When K$_3$Cd$_2$Cl$_7$ in No. 139 is calculated with HSE06, the formation energy from the elements is -1.66 eV per atom.
When Pt$_3$Se$_4$Te$_2$ in No. 156 (pressurized to 2 GPa) is calculated with HSE06+D3(BJ), the N(E) within ~0.2 eV of E$_F$ is 0.240 states/eV per atom.
When NaAgS in P4/nmm is calculated with revTPSS, the atomic volume is 19.5 Å3/atom.
When HfZrGa in No. 194 is calculated with PBEsol, the atomic volume is 19.0 Å3/atom.
We ran r²SCAN on IrPS in No. 198 and found that its density ρ is 9.312 g cm⁻³, its average nearest-neighbour interatomic distance is 2.232 angstrom, its a is 5.668 angstrom and its average distance from the P site to its 4 nearest neighbors is 2.302 angstrom. Measurements on IrPS (pyrite type) find a density of 9.4 g/cm³ (298 K, X-ray density).
We ran PBEsol on hexagonal WSi2 in P6222 (+1% uniaxial strain along [1-100], other dimensions held) and found that its lowest optical phonon frequency at Γ (imaginary shown as negative) is 152.9 1/cm.
When Ca$_2$Pd$_3$Si in No. 166 ((11$\bar{2}$0)-plane biaxial strain: +2%) is calculated with HISS, the computed electronic band gap is 0.00 eV.
We ran PET-OMat-S (machine-learned potential) on Th$_3$As$_4$ in No. 166 and found that its formation energy from the elements is -1.04 eV per atom.
When Ga$_4$P$_2$AsSb in No. 156 is calculated with r²SCAN, the a is 3.999 angstrom, the c lattice constant is 13.23 angstrom, the density ρ is 4.872 g cm⁻³, the average nearest-neighbour interatomic distance is 2.415 angstrom, the shortest P nearest-neighbour distance is 2.358 angstrom and the longest P bond length in the first coordination shell is 2.424 angstrom.
We ran MS2 on NiCuIn in No. 216 and found that its computed electronic band gap is 0.00 eV.
When Ti$_2$VC$_3$ in No. 164 is calculated with r²SCAN, the phonon resistivity ρ$_{ph}$ perpendicular to c at T = 300 K is 36.47 μΩ·cm, the phonon-limited resistivity along the c axis at 300 K is 29.77 μΩ·cm, the λ is 0.528 and the electron MFP at 300 K is 4.177 nm.
We ran LAK on Ba$_2$ScFeO$_6$ in No. 225 (remark: not the ground state) and found that its atomic volume is 13.2 Å3/atom.
We ran SevenNet-l3i5 (machine-learned potential) on Rb3Br2Cl in Cmcm and found that its lowest optical phonon frequency at Γ (imaginary shown as negative) is 42.13 1/cm.
We ran PET-OMat-S (machine-learned potential) on cadmium diarsenide (CdAs$_2$) in No. 98 (-2.4% strain applied along the [110] axis) and found that its atomic volume is 26.2 Å3/atom.
When AgGaSO5 in C2/c is calculated with r2SCAN-L, the atomic volume is 11.8 Å3/atom.
We ran r²SCAN on KYSe$_2$ in No. 12 and found that its ε(0) is 11.4.
We ran PBEsol on TiVRuC in P-3m1 and found that its elastic stiffness coefficient c$_{33}$ is 453.5 GPa, its elastic stiffness coefficient c$_{44}$ is 31.10 GPa, its isotropic Poisson ratio (VRH) is 0.363, its aggregate compressional wave velocity V$_P$ is 6.779 km/s, its polycrystalline transverse sound velocity is 3.145 km/s and its θ$_D$^el is 464.7 K.
When TiNbRu$_2$ in No. 123 (+2.4% [100]/[001] shear strain) is calculated with r²SCAN, the N(E) within ~0.2 eV of E$_F$ is 0.949 states/eV per atom, the ⟨v$_F$⟩ is 3.338 10⁵ m/s, the E(ε) − E(0) is 2.407 meV/atom and the shear stress τ is 2.083 GPa.
When Sc$_2$ZrMg in No. 47 is calculated with HSE06 (remark: doubtful: it includes the strain energy of another functional's geometry), the formation energy from the elements is 0.06 eV per atom.
When Ti$_3$Ta$_2$NbCu$_3$Ru$_3$ in No. 35 is calculated with PBEsol (remark: without LO-TO splitting), the highest Γ-point phonon frequency is 291 1/cm.
When HgBe4SSe4 in R3m is calculated with r2SCAN+rVV10, the formation energy from the elements is -0.77 eV per atom.
We ran r²SCAN on TiVCo$_2$Bi$_2$ in No. 115 (remark: doubtful) and found that its lowest optical phonon frequency at Γ (imaginary shown as negative) is 54.16 1/cm.
We ran M08-HX on KLi$_2$Sb in No. 160 and found that its computed electronic band gap is 2.32 eV.
When Ti3Sn in Pm-3m (+1.6% biaxial strain in the (001) plane, other dimensions held) is calculated with r²SCAN (remark: without LO-TO splitting), the highest Γ-point phonon frequency is 245 1/cm.
When Ag$_2$SnS$_2$Te in No. 36 is calculated with SevenNet-0+D3(BJ) (machine-learned potential), the atomic volume is 26.9 Å3/atom.
We ran MACE-MPA-0 (machine-learned potential) on RuPt in P4/mmm (+3.6% shear strain between [100] and [001]) and found that its E(ε) − E(0) is 11.87 meV/atom and its shear stress τ is 7.186 GPa.
We ran PBEsol on Rb$_2$HgTe in No. 225 and found that its formation energy from the elements is -0.72 eV per atom.
When MgMn$_2$O$_3$ in No. 71 is calculated with LDA (remark: not the ground state), the N(E) within ~0.4 eV of E$_F$ is 0.214 states/eV per atom, the spin polarization P close to the Fermi level is 34.47 % and the largest single-site spin moment (m$_{max}$) is 4.710 μ_B.
When NaInSnO$_4$ in No. 82 is calculated with SevenNet-l3i5+D3(BJ) (machine-learned potential) (remark: without LO-TO splitting), the highest Γ-point phonon frequency is 694 1/cm.
When Pb$_2$SnGeAs$_4$ in No. 82 is calculated with r²SCAN (remark: without LO-TO splitting), the highest Γ-point phonon frequency is 253 1/cm.
We ran r²SCAN on FeNiSi$_2$ in No. 123 and found that its lowest optical phonon frequency at Γ (imaginary shown as negative) is 167.8 1/cm.
When ZrTi3S8 in R-3m (at 1.5 GPa) is calculated with r²SCAN (remark: without LO-TO splitting), the highest Γ-point phonon frequency is 380 1/cm.